Computed values

- AlB2-type ScB2: vdW-DF3-opt2 elastic constant C33 382 GPa, elastic constant C44 190 GPa, elastic constant C66 227 GPa
- CoS2 (Pa-3): revPBE elastic constant C33 197 GPa, elastic constant C44 69.2 GPa, elastic constant C66 69.2 GPa